In3GaO6 (R3), +2% biaxial strain in the (0001) plane by DFT (PBEsol) -> m_e* 0.15 m0
Na2CO3 (C2/m), +1.2% biaxial strain in the (100) plane by DFT (PBE) -> m_e* 0.61 m0
Mo2 S5 Se3 W2, ultrathin sheet, uniaxial ΔL/L_0 = +3.6% along the in-plane direction orthogonal to a shortest lattice vector by DFT (r2SCAN) -> m_e* 0.37 m0
Be3 Ca1 O8 (R-3) by DFT (LDA) -> m_e* 1.15 m0
Lu1 O8 Ta2 Y1 (P2) by mBJ -> m_e* 2.35 m0
ordered Zr0.25Ti0.75O2 (C222), +1.5% uniaxial strain parallel to [001] by GFN1-xTB (tight binding) (remark: doubtful) -> m_e* 1.27 m0
Al2 La1 O6 Y1 (I-42m), -2.4% uniaxial strain parallel to [100] by DFT (PBE) -> m_e* 0.63 m0
O2 Si1 (Ama2) by GLLB-SC -> m_e* 0.60 m0; vs lab value: O2 Si1 (amorphous): electron mass = 0.5 m_e (film, tunnelling effective mass, thermally grown thin oxide, Fowler-Nordheim tunnelling)